Simulation summary

Calculations on cubic PtSrO3 (Pm-3m) with DFT (r2SCAN) yield a net moment of 0.0 μB/atom.
Calculations on MgHgZn2O4 (I-42m) with DFT (r2SCAN) yield a net moment of 0.0 μB/atom.
With DFT (r2SCAN), we obtain for pyrochlore dysprosium stannate (remark: 4f moments left out) a net moment of 0.0 μB/atom.
Calculations on cubic TiMnSr2O6 (Fm-3m) with r²SCAN+U yield a net moment of 0.0 μB/atom.
With DFT (r2SCAN), we obtain for hexagonal NdCsO2 (P6_3/mmc) (remark: 4f moments left out) a net moment of 0.0 μB/atom.
Calculations on monoclinic Ba2GeP2 (P2_1/c) with DFT (r2SCAN) yield a net moment of 0.0 μB/atom.
With DFT (r2SCAN), we obtain for tetragonal Rh2V3 (I4/mmm) a net moment of 0.0 μB/atom.
With rev-vdW-DF2, we obtain for LaS3 (Cmcm) a net moment of 0.0 μB/atom.